{"compound": "Bi₅In₅Ca₂", "space_group": "C2/m", "method": "r2SCAN+rVV10", "mean net atomic charge of Ca from Bader analysis [e]": 1.36, "mean net atomic charge of In from Bader analysis [e]": -0.07, "mean net atomic charge of Bi from Bader analysis [e]": -0.48}
{"compound": "Zr₃ScP₄", "space_group": "P2/c", "method": "r2SCAN", "mean net atomic charge of Sc from Bader analysis [e]": 1.66, "mean net atomic charge of Zr from Bader analysis [e]": 1.77, "mean net atomic charge of P from Bader analysis [e]": -1.74}
{"compound": "GaCu", "space_group": "Pnma", "method": "r2SCAN", "mean net atomic charge of Cu from Bader analysis [e]": -0.18, "mean net atomic charge of Ga from Bader analysis [e]": 0.18}
{"compound": "C14H14S2", "space_group": "P21/c", "method": "r2SCAN+rVV10", "mean net atomic charge of C from Bader analysis [e]": -0.07, "mean net atomic charge of H from Bader analysis [e]": 0.06, "mean net atomic charge of S from Bader analysis [e]": 0.07}
{"compound": "Sn₃Ag₈", "space_group": "C2/m", "method": "r2SCAN", "mean net atomic charge of Ag from Bader analysis [e]": -0.09, "mean net atomic charge of Sn from Bader analysis [e]": 0.23}
{"compound": "C₁₈H₈Cl₂CuI₂N₂O₂", "space_group": "P2₁/c", "method": "r2SCAN+rVV10", "mean net atomic charge of Cl from Bader analysis [e]": -0.26}
{"compound": "RaHfAs2", "space_group": "R-3m", "method": "r2SCAN+rVV10", "mean net atomic charge of Ra from Bader analysis [e]": 1.28, "mean net atomic charge of Hf from Bader analysis [e]": 1.87, "mean net atomic charge of As from Bader analysis [e]": -1.58}
{"compound": "Zn₉Cu₂Sr₃", "space_group": "Immm", "method": "r2SCAN", "mean net atomic charge of Sr from Bader analysis [e]": 1.34, "mean net atomic charge of Cu from Bader analysis [e]": -0.43, "mean net atomic charge of Zn from Bader analysis [e]": -0.35}
{"compound": "Nb₃FrO₈", "space_group": "Cmcm", "method": "r2SCAN", "mean net atomic charge of Fr from Bader analysis [e]": 0.92, "mean net atomic charge of Nb from Bader analysis [e]": 2.82, "mean net atomic charge of O from Bader analysis [e]": -1.17}
{"compound": "C₈H₆CdClN₃O₃S", "space_group": "P2₁", "method": "r2SCAN+rVV10", "mean net atomic charge of Cd from Bader analysis [e]": 1.34, "mean net atomic charge of C from Bader analysis [e]": 0.29, "mean net atomic charge of O from Bader analysis [e]": -1.41, "mean net atomic charge of N from Bader analysis [e]": -1.00, "mean net atomic charge of H from Bader analysis [e]": 0.14, "mean net atomic charge of S from Bader analysis [e]": 3.42}
{"compound": "ZrEuAs₂", "space_group": "R-3m", "method": "r2SCAN", "mean net atomic charge of Eu from Bader analysis [e]": 1.39, "mean net atomic charge of Zr from Bader analysis [e]": 1.80, "mean net atomic charge of As from Bader analysis [e]": -1.59}
{"compound": "RuMo", "space_group": "Cmmm", "method": "r2SCAN", "mean net atomic charge of Mo from Bader analysis [e]": 0.66, "mean net atomic charge of Ru from Bader analysis [e]": -0.66}
{"compound": "InRh₅Ti₄", "space_group": "P4/mmm", "method": "r2SCAN", "mean net atomic charge of Ti from Bader analysis [e]": 1.47, "mean net atomic charge of Rh from Bader analysis [e]": -1.27, "mean net atomic charge of In from Bader analysis [e]": 0.50}
{"compound": "V₄O₇F₅", "space_group": "P1", "method": "r2SCAN+U", "mean net atomic charge of V from Bader analysis [e]": 2.38, "mean net atomic charge of O from Bader analysis [e]": -0.87, "mean net atomic charge of F from Bader analysis [e]": -0.70}
{"compound": "Ta14WFe", "space_group": "Cmmm", "method": "r2SCAN", "mean net atomic charge of Ta from Bader analysis [e]": 0.12, "mean net atomic charge of W from Bader analysis [e]": -0.97, "mean net atomic charge of Fe from Bader analysis [e]": -0.65}
{"compound": "CuTe2", "space_group": "P-3m1", "method": "r2SCAN+rVV10", "mean net atomic charge of Cu from Bader analysis [e]": 0.19, "mean net atomic charge of Te from Bader analysis [e]": -0.09}